Computed values

## Zr3Ni8Zn in R3m
r2SCAN results
Zr 4d partial density of states at the Fermi level per eV per Zr atom: 0.51
Ni 3d partial density of states at the Fermi level per eV per Ni atom: 0.58
Zn 3d partial density of states at the Fermi level per eV per Zn atom: 0.007

## perovskite-type YRh3B in Pm-3m
r2SCAN results
net magnetization: 0.11 μB per atom

## Tl2Ge3Cl8 in C2/m
r²SCAN+rVV10 results
minimum Ge–Cl interatomic distance: 2.49 angstrom
minimum Tl–Cl interatomic distance: 3.13 angstrom

## CaMo2O5(SeO3)2 in P-1
r²SCAN+rVV10 results
Bader volume averaged over Ca sites: 11.9 Å³
Bader volume averaged over Mo sites: 9.2 Å³
Bader volume averaged over Se sites: 14.9 Å³
Bader volume averaged over O sites: 14.5 Å³

## Bi3InSe6 in Cmc21
r²SCAN+rVV10 results
modulus of rigidity: 15.5 GPa
tensile modulus: 42.0 GPa
Poisson's ratio: 0.35
crystallographic density Dx: 7.08 g/cm³
bulk modulus: 47.2 GPa
A^U: 0.54

## AgPuTiS4 in Imma
r2SCAN results
density of electronic states at εF: 0.42 per eV per atom

## SrCa5Pd6 in Immm
r2SCAN results
modulus of rigidity: 20.7 GPa
tensile modulus: 55.5 GPa
Poisson's ratio: 0.34
crystallographic density Dx: 5.78 g/cm³
bulk modulus: 58.1 GPa
A^U: 0.23

## C10H8N4O2 in P-1
r²SCAN+rVV10 results
K/G: 2.21
longitudinal sound velocity vL: 3.66 km s⁻¹
shear wave velocity: 1.94 km s⁻¹
average acoustic velocity: 2.17 km s⁻¹
T_Debye: 302 K
theoretical minimum κL: 0.92 W/(m·K)

## β-lithium nitride
r2SCAN results
conduction-band effective mass: 0.37 mₑ

## MgNiSiO4 in Pnma
r²SCAN+U shifted to the HSE06 gap results
a-axis refractive index at 589 nm: 1.71
n (E ∥ b, λ = 589 nm): 1.74
index of refraction along c at a wavelength of 589 nm: 1.77

## Sr3Au2Sb2 in C2/m
r²SCAN+rVV10 results
reflectivity (450 nm): 47 %
reflectivity (550 nm): 34 %
reflectivity (633 nm): 31 %
reflectivity (650 nm): 32 %

## BaHg2F6 in P-31m
r2SCAN results
energy separation between the two highest valence bands: 0.05 eV